First-principles data

Q: What does HSE06 give for B2CSe (space group I-42d, #122) (on the lattice of B2CS)?
A: The calculated smallest direct gap is 1.500 eV.

Q: What does HSE06 give for Ca4NPTe (space group Cmcm, #63) (on the lattice of Ca4NAsTe)?
A: The calculated smallest direct gap is 1.894 eV.